| Compound | System | Theory | Remark | Result |
|---|---|---|---|---|
| amorphous In-Ga-Zn oxide (In:Ga:Zn = 1:2:1) | O atom (bonded to 2 Ga and 1 Zn; to 3 Ga without the defect; 2.78 Å from the defect) at an O vacancy (charge +2; the missing O was bonded to 2 Ga and 1 Zn; nearest metals Zn at 2.1 Å, Ga at 2.7 Å, Ga at 2.9 Å, Ga at 3.3 Å and Ga at 3.3 Å) | LAK on r2SCAN geometries | such values missed their lab check; a learned potential made the glass; includes a lasting rearrangement of the glass | C_Q(¹⁷O) 3.76 MHz |
| Si3N4 in the amorphous state | one Kr atom, at the bottleneck of one simulation cell, within a ring of 7 Si and 7 N, centered 1.59 Å from the nearest atom of the unperturbed glass, shortest contact Kr···N 2.48 Å | transition-state theory on r2SCAN+rVV10 | not checked against measurements; a learned potential made the glass; bonds of the glass change; uncertain by an order of magnitude or more; a real film may be far more permeable | common logarithm of that cell's permeation coefficient in mol/(m s Pa) for a dilute gas at 25 °C -177.5; common logarithm of that cell's permeation coefficient in mol/(m s Pa) for a dilute gas at 200 °C -117.3; common logarithm of that cell's permeation coefficient in mol/(m s Pa) for a dilute gas at 400 °C -86.7; common logarithm of that cell's permeation coefficient in mol/(m s Pa) for a dilute gas at 900 °C -55.9 |
| V_O at the 180° (100) domain wall in orthorhombic Pca2_1 Hf0.5Zr0.5O2 | with the tetragonal pattern reversed and the polar layers in register, cations ordered in planes that alternate along c, charge 0, defect at (0.25, 0.75, 0.25) of the non-polar parent's cell, 3-fold O site, one defect per 51 Å² of wall | r2SCAN+rVV10 | not checked against measurements; the two domains differ here, though by symmetry they shouldn't | magnitude of the energy change of the defect from one domain to the other 0.055 eV |
| surface reaction CH2CH2I_ads → CH2CHI_ads + H_ads on single-crystal Cu(111) | - | harmonic transition-state theory on r2SCAN+rVV10//rev-vdW-DF2 | the same calculation in rev-vdW-DF2 missed its lab check on barriers; only an estimate, as no saddle converged; a reactant or product has no intact minimum | common logarithm of the rate constant of the back reaction in s⁻¹ per site, at 300 °C and unit coverages 6.8 |
| isolated Rh⁰–Cd⁰ atom pair | lowest electronic state found, relative to the separated-atom limit | scalar-relativistic LDA | not checked against measurements | interaction energy at a separation of 0.8 Å 583.5 eV; interaction energy at a separation of 0.9 Å 356.1 eV; interaction energy at a separation of 1 Å 226.8 eV; interaction energy at a separation of 1.1 Å 146.8 eV; interaction energy at a separation of 1.2 Å 94.97 eV; interaction energy at a separation of 1.3 Å 61.20 eV |
| Ga2O3 in the amorphous state | Ga atom (bonded to 4 O; 3.56 Å from the defect) at interstitial H (charge +1; as a hydroxyl; nearest metals Ga at 2.5 Å, Ga at 2.7 Å, Ga at 2.8 Å, Ga at 2.8 Å and Ga at 2.8 Å) | DFT-r2SCAN | not checked against measurements; a learned potential made the glass; without the cell's charged background, about 0.2 eV higher per unit of positive charge; with the core hole its sign may differ | Ga 1s BE shift (initial state only) vs. mean Ga BE of the defect-free film 0.20 eV; ΔEB(Ga 1s, initial state) with respect to the same site in the defect-free cell 0.09 eV |
| the reaction COOH* → CO2* + H* on Al/Rh-terminated RhAl(110) | - | harmonic transition-state theory on RPBE//rev-vdW-DF2 | - | log10 of the forward rate constant in s⁻¹ at 200 °C 2.5; log10 of the forward rate constant in s⁻¹ at 300 °C 4.4; log10 of the forward rate constant in s⁻¹ at 400 °C 5.7; common logarithm of the rate constant of the back reaction in s⁻¹ per site, at 300 °C and unit coverages 4.0 |
| amorphous Ga-Zn oxide (Ga:Zn = 1:2) | O atom (bonded to 1 Ga and 2 Zn at 1.80 to 1.96 Å), defect-free, quenched sample 1 | LAK on r2SCAN geometries | such values missed their lab check; a learned potential made the glass | C_Q(¹⁷O) 4.30 MHz |